* Hf2CdN (Cmcm, orthorhombic): GGA-PBEsol computed Eg 0.00 eV
* MgTiCuPt (F-43m, cubic): r²SCAN computed Eg 0.00 eV